First-principles data

| crystal | space group | method | result |
|---|---|---|---|
| BaYAgTe3 | #63 | r²SCAN+rVV10 | energy separation between the two highest valence bands 0.00 eV |
| TiCoGe | P-62m | DFT (r2SCAN) | ρλ along the worst axis 179 ×10⁻¹⁶ Ω m² |
| CaNi(SeO4)2 | R-3 | r²SCAN+U | Ni 3d orbital occupancy per atom 8.2; centroid of the occupied Ni 3d PDOS (E_VBM = 0) -2.07 eV; Se 4p orbital occupancy per atom 1.4; centroid of the occupied Se 4p PDOS (E_VBM = 0) -5.64 eV; O 2p orbital occupancy per atom 4.9; centroid of the occupied O 2p PDOS (E_VBM = 0) -2.57 eV |
| Ba2LaGaS5 | #2 | r²SCAN+rVV10 | centroid of the occupied Ga 4s PDOS (E_VBM = 0) -7.32 eV; Ga 4p orbital occupancy per atom 1.8; S 3p orbital occupancy per atom 5.0; centroid of the occupied S 3p PDOS (E_VBM = 0) -1.36 eV |